Simulation summary

TiMoCo2Ge2 (P-4m2, No. 115); HSE06; theoretical Eg^dir: 1.59 eV
Sr2MnO3 (Pca21, No. 29); r2SCANh; theoretical Eg^dir: 2.64 eV; calculated density: 4.90 g/cc; energy above the convex hull of competing phases: 44 meV/atom